an N vacancy in the interfacial region of the h-BN/ML-WSe2 stack (1.9 Å into the h-BN from interface 1) was studied in HISS (remark: one site in one model; one charge is only metastable; includes a wider rearrangement of the stack; the same calculation in HSE06 missed its lab check), where its transition level above valence band of monolayer WSe2 (+1/0) equals 1.91 eV.